GGA-PBEsol gives polar orthorhombic (Pca21) Hf0.5Zr0.5O2 with Si on 6.25% of the cation sites and uncompensated vacancies on 3.12% of the O sites (stress-free, one quasi-random Hf15Zr15Si2O62 cell) (remark: not checked against measurements; the polar phase is strongly distorted) a mean static relative permittivity at constant strain of 27.9, a ⟨ε∞⟩ of 5.58, a clamped static relative permittivity along a (long axis) of 20.4, an ε22(0), electronic plus ionic, at fixed strain of 30.0 and a static relative permittivity εr along the polar c-axis at constant strain of 33.3.